First-principles data

- (100) Pd2Au3In8 surface (No. 65), 9.2 Å thin film: r2SCAN mean NN distance 2.773 Å, film thickness (nucleus to nucleus) 8.583 Å, minimum interatomic distance 2.746 Å